Calculated properties

crystal, symmetry, case, functional, remark, result
Hf2Ti3VN6, Cm, -, PBEsol, -, D(E) averaged from about 0.4 eV below to about 0.4 eV above EF 0.405 states/eV per atom
Sn, #129, under uniaxial strain of +2% in the [001] direction, LAK, doubtful: it relaxed to a cell whose proportions differ from the given one's by over 8%, D(E) averaged from about 0.4 eV below to about 0.4 eV above EF 0.589 states/eV per atom; highest Γ-point phonon frequency of the simulation cell 96.00 1/cm; uniaxial stress (tension positive) 1.750 GPa
NiAl2O4, #227, -, PBEsol, doubtful, D(E) averaged from about 0.4 eV below to about 0.4 eV above EF 0.415 states/eV per atom; electron spin polarization in an energy window around EF -99.87 %
HfTaN2, #38, under uniaxial strain of +3% in the [001] direction, r2SCAN, -, D(E) averaged from about 0.4 eV below to about 0.4 eV above EF 0.304 states/eV per atom; elastic strain energy 15.12 meV per atom; uniaxial stress (tension positive) 14.46 GPa
TiNiCu2Al8, P422, -, WC, -, D(E) averaged from about 0.4 eV below to about 0.4 eV above EF 0.442 states/eV per atom
Hf3Nb3CN5, P2/m, -, PBE, -, D(E) averaged from about 0.4 eV below to about 0.4 eV above EF 0.354 states/eV per atom
Hf2Ti5IrSi8, #6, +1.2% (010) biaxial strain, PBEsol, -, D(E) averaged from about 0.4 eV below to about 0.4 eV above EF 0.486 states/eV per atom; elastic strain energy 3.500 meV per atom; mean in-plane stress (negative in compression) 3.062 GPa
MoTe2, P21/m, +1.5% biaxial strain in the (001) plane, LDA, -, D(E) averaged from about 0.4 eV below to about 0.4 eV above EF 0.390 states/eV per atom